First-principles data

Formula & System & Theory & Nuclear quadrupole coupling constant (NQCC) of gallium-69 [MHz] & Voronoi spin population of the atom [electrons] \\
\hline
gallium nitride (GaN) & Va_Ga defect, charge -2, spin 1/2, about Cs symmetry, nucleus: Ga with 4 N at 1.94 to 1.96 Å, 4.74 Å from the atom with the most spin, mean of 2 alike & r²SCAN on HSE06 geometries & 2.97 & 0.003 \\